| compound | symmetry | system | method | result |
|---|---|---|---|---|
| InAl7As8 | Pmm2 | neutral As-on-Al antisite (site 3 of 5), 32-atom cell | DFT-r2SCAN | mean outward relaxation of the nearest neighbours around the defect 0.138 Å; largest displacement magnitude among host-lattice atoms 0.283 Å |
| CaAg₂TeSe₄ | Imma, no. 74 | - | DFT-PBEsol | average DOS within approximately ±0.4 eV of the Fermi level 0.442 states/eV per atom; VRH shear modulus G 19.41 GPa; E_VRH 53.00 GPa; Voigt-Reuss-Hill Poisson ratio ν_VRH 0.365; speed of sound (longitudinal, polycrystalline) 3.791 km/s; v_t (polycrystal) 1.747 km/s |